Calculations on magnesium at a substitutional site complexed with a native carbon interstitial in diamond (C) (charge state -2, C1 symmetry, close to Cs) with RPBE at r²SCAN's lattice (remark: the defect has a further local mode, which wasn't calculated) yield a mean C–C distance (defect C to 2 neighbours) of 1.534 Å.